DFT results

Formula	Symmetry	Case	Method	Remark	Result
tetragonal TaAu4	I4/m	-	MACE-MPA-0 (machine-learned potential)	-	bulk elastic modulus 172 GPa
trigonal Cd3HgSeTe3	P3m1	-	mBJ	-	theoretical largest energy gap near the Fermi level 0.883 eV; theoretical gap between the highest occupied and lowest unoccupied levels 0.883 eV
orthorhombic CN	Pnnm	substitutional Ga impurity at the C site, on 1 of 32 sublattice sites	GAM	doubtful: it includes the strain energy of another functional's geometry	energy of substitution 5.1 eV
In2Ga3N5	I-4m2	P substituting for N (site 2 of 3), 1 in 25	r2SCAN meta-GGA	-	lattice parameter a 3.331 Å; c 23.86 Å; mean dopant-site bond length (CN = 4) 2.327 Å; change in average atomic volume 2.288 %